{"formula": "Zr4Mo4Al3Ga", "sg": "Amm2", "case": "+1.2% biaxial strain in the (001) plane", "xc": "HSE06 hybrid DFT", "remark": "doubtful", "strain energy per atom [meV atom⁻¹]": 4.953}
{"formula": "LiAlI4", "sg": "I-4, no. 82", "case": "-0.5% biaxial strain in the (100) plane", "xc": "WC", "strain energy per atom [meV atom⁻¹]": 0.080, "mean biaxial stress (tension positive) [GPa]": -0.059}
{"formula": "ordered Sn0.25Si0.25Ge0.5", "sg": "P3m1, no. 156", "case": "+3% uniaxial strain along [1-100]", "xc": "GFN1-xTB (tight binding)", "strain energy per atom [meV atom⁻¹]": 5.056, "uniaxial stress (tension positive) [GPa]": 2.195}
{"formula": "RbCdSbBr3Cl3", "sg": "P1", "case": "+1.6% uniaxial strain along [100], other dimensions held", "xc": "PET-OMat-S+D3(BJ) (machine-learned potential)", "remark": "doubtful: it relaxed to a cell whose proportions differ from the given one's by over 8%", "strain energy per atom [meV atom⁻¹]": 0.639, "uniaxial stress (tension positive) [GPa]": 0.369}
{"formula": "bcc Ta", "case": "-1.2% uniaxial strain along [111]", "xc": "PET-OMat-S (machine-learned potential)", "strain energy per atom [meV atom⁻¹]": 0.849, "uniaxial stress (tension positive) [GPa]": -1.229}
{"formula": "FrRbAg2Te2", "sg": "P-3m1", "case": "+3.38% shear strain between [11-20] and [1-100]", "xc": "rev-vdW-DF2", "strain energy per atom [meV atom⁻¹]": 2.210, "shearing stress (τ) [GPa]": 0.582}
{"formula": "Ag2Au", "sg": "I4/mmm, no. 139", "case": "+3% biaxial strain in the (001) plane, other dimensions held", "xc": "EAM (force field)", "strain energy per atom [meV atom⁻¹]": 20.35, "mean biaxial stress (tension positive) [GPa]": 5.886}
{"formula": "zinc-blende BeSe", "sg": "F-43m, no. 216", "case": "+0.5% biaxial strain in the (001) plane", "xc": "DFT (PBEsol)", "strain energy per atom [meV atom⁻¹]": 0.334, "mean biaxial stress (tension positive) [GPa]": 0.689}
{"formula": "Hf2N2S", "sg": "P-3m1, no. 164", "case": "+0.75% uniaxial strain along [0001]", "xc": "N12", "strain energy per atom [meV atom⁻¹]": 0.456, "uniaxial stress (tension positive) [GPa]": 1.740}
{"formula": "Be2Al2Si2P5N", "sg": "P1, no. 1", "case": "-2.4% uniaxial strain along [100]", "xc": "r2SCAN meta-GGA", "strain energy per atom [meV atom⁻¹]": 5.335, "uniaxial stress (tension positive) [GPa]": -4.467}
{"formula": "ordered Sc0.2Al0.8N", "sg": "I-4m2, no. 119", "case": "-1.5% uniaxial strain along [100]", "xc": "r2SCAN meta-GGA", "strain energy per atom [meV atom⁻¹]": 2.460, "uniaxial stress (tension positive) [GPa]": -4.566}
{"formula": "TiIrRhPt", "sg": "Pmmm, no. 47", "case": "-3% uniaxial strain along [100]", "xc": "PET-OMAD-S (machine-learned potential)", "strain energy per atom [meV atom⁻¹]": 12.23, "uniaxial stress (tension positive) [GPa]": -8.909}